Computed values

Crystal; System; Method; Remark; W 4f7/2 XPS peak position on a Fermi-referenced binding-energy scale calibrated with one measured line [eV]; ΔEB(W 4f7/2) relative to the substrate line [eV]
clean (110) surface of tungsten; "surface W atom (bonded to 10 W, and to 2 C of the adsorbate; 0.1 Å above the adsorbate-free surface's top heavy atom) beside intact adsorbed 1,3-dimethylimidazol-2-ylidene, coverage 0.88 per nm²"; PBEsol ΔSCF on r2SCAN+rVV10 geometries; its lab check passed, but had no case like this; 31.28; -0.11